Computed values

| Compound | Method | Remark | Result |
|---|---|---|---|
| isolated Co adatom on Ta(110) under 3% biaxial compressive strain | r²SCAN+rVV10 | functionals disagree on its spin | d<sub>TS</sub>(ad–Ta), shortest, lowest-barrier hop 2.43 angstrom; height h at the TS of the most favorable hop, above the top atom of the clean surface 1.89 angstrom; Bader charge at the saddle point for the most favorable hop -0.41 e; magnitude of the Hirshfeld atomic spin population N↑ − N↓ of the adatom at the easiest hop's saddle point 1.86 Bohr magnetons |
| isolated Y adatom on clean Ta-terminated θ-TaN(0001) | rev-vdW-DF2 | - | shortest distance to an Ta atom at the most stable adsorption site 3.00 angstrom; adatom z coordinate at its ground-state site, with the clean surface's topmost atom at z = 0 2.42 angstrom; Bader charge at the most stable site 1.03 e; absolute value of the Hirshfeld-projected spin moment on the adatom, most stable site 0.00 Bohr magnetons |